DFT results

[r²SCAN on r²SCAN+rVV10 geometries] amorphous organosilica (SiCOH) with a quarter of its siloxane linkages replaced by Si-CH2-Si (represented by Si32C16O48H32), reaction Si-O + H2O → Si-OH + H-O of one molecule with one Si-O bond, for cleavage of one 1.63 Å bond selected for a low transition-state energy, where the attacked Si has 4 O neighbors and the departing O has 2 Si neighbors, with an Si–O–Si angle of 134° (remark: not checked against measurements; the glass is a bond-switching model): energy of the unreacted molecule adjacent to the bond vs. the isolated molecule and guest-free glass = -0.37 eV
[r²SCAN+rVV10] polar orthorhombic (Pca21) Hf0.5Zr0.5O2 with La on 6.25% of the cation sites, compensating vacancies on 1.56% of the O sites and uncompensated vacancies on 3.12% of the O sites, stress-free, one quasi-random Hf15Zr15La2O61 cell: volume per cation site = 33.97 Å3, average anion off-centring along the polar direction, relative to the fluorite sites = 0.285 Å
[HISS] V_O-2H complex in a-InZnO with In:Zn = 2:1 (remark: a learned potential made the glass; not checked against measurements): std. dev. of ΔEr per H over sites, vacancy filled from H2 gas, charge 0 when empty and 0 when filled, Fermi level at the conduction band minimum = 0.23 eV, std. dev. of ΔEr per H over sites, vacancy filled from H2 gas, charge +2 when empty and 0 when filled, Fermi level at the conduction band minimum = 0.60 eV
[RPBE//r²SCAN+rVV10] clean IrO2(110) surface, etch step *Ir + *OH + HCl(g) → *Ir-Cl + H2O(g) (HCl turning OH into H2O; once the site has reacted with 1 HCl), A = 1.20 nm² per surface cell (remark: not checked against measurements; its electronic state is in doubt): reaction energy from the separated reactants to the separated products = 0.55 eV
[ωB97M-V/SMD//B3LYP-D4] H3O⁺-promoted acid hydrolysis of the Si–N bond at the Si(NH2)2-NH unit of the silicon nitride model ring Si(NH2)2NH(SiH2NH)2 in water, associative pathway, 3 additional explicit waters, etchant concentration 1 mol/L (remark: this method missed its lab check): Gibbs energy of the third reaction intermediate (adduct) minus the summed Gibbs energies of the individual reactants at 25 °C = -54.8 kJ/mol, free energy of the adduct INT4 relative to the isolated reactants at 25 °C = 14.1 kJ/mol, Gibbs energy change from the separated reactants to the fifth intermediate (adduct) at 25 °C = -10.0 kJ/mol, Gibbs free energy of TS6 (Si-N bond cleavage) relative to the separated reactants at 25 °C = -5.5 kJ/mol, ΔGPC relative to isolated reactants (T = 25 °C) = -109.5 kJ/mol
[LAK on r²SCAN geometries] a-In-Zn-O (cation ratio In:Zn = 1:3), O atom (bonded to 1 In and 4 Zn; to 1 In and 3 Zn without the defect; 3.57 Å from the defect) at an O vacancy holding two H (charge +2; as one H on metal and a hydroxyl; the missing O was bonded to 2 In and 2 Zn; nearest metals Zn at 1.8 Å, Zn at 2.3 Å, In at 2.5 Å, In at 2.6 Å and Zn at 2.8 Å) (remark: such values missed their lab check; a learned potential made the glass): oxygen-17 quadrupolar coupling C_Q = 1.42 MHz
[r²SCAN+rVV10] adsorbate-free Rh (111) facet, C atom (bonded to H and 2 C, and to Rh of the surface; one of 4 alike) of intact adsorbed benzotriazole, surface concentration Γ = 1.01 nm⁻²: d_C-H = 1.09 Å, smallest bonded C–C distance = 1.45 Å, longest C-C bond distance = 1.47 Å, C–Rh bond length to the surface = 2.15 Å, vertical distance above the highest heavy atom of the adsorbate-free surface = 2.1 Å
[ωB97M-V without VV10//ωB97X-D3(BJ)] gaseous MoCl6, name: molybdenum hexachloride: dipole moment μ = 0.00 D